Simulation summary

brownmillerite Sr2In2O5 in Ima2 / r2SCAN+rVV10 / magnetic moment: 0.0 μB/atom
Cd11In in I41/amd / r²SCAN / magnetic moment: 0.0 μB/atom
NaCu4O(PO4)2Cl in P21/c / r2SCAN+U / magnetic moment: 0.0 μB/atom
Ni4(PO4)3 in P21/c / r2SCAN+U (remark: the magnetic order is undecided) / magnetic moment: 0.2 μB/atom
Nd3Lu in Pm-3m / r²SCAN (remark: 4f moments left out) / magnetic moment: 0.0 μB/atom
In2SiO5 in C2/c / PBE0 / magnetic moment: 0.0 μB/atom
Nd(C4H10O4)Cl3·6H2O in P-1 / r2SCAN+D4 (remark: 4f moments left out) / magnetic moment: 0.0 μB/atom
YTi2Fe9 in P4/mbm / r²SCAN / magnetic moment: 1.5 μB/atom
ErZnAsO in P4/nmm / HSE06 (remark: 4f moments left out) / magnetic moment: 0.0 μB/atom
Mn2Pd5Au5 in C2/m / r²SCAN / magnetic moment: 0.8 μB/atom
Cu2ZrTe3 in C2/m / r²SCAN / magnetic moment: 0.0 μB/atom
PtSbS in P213 / r²SCAN / magnetic moment: 0.0 μB/atom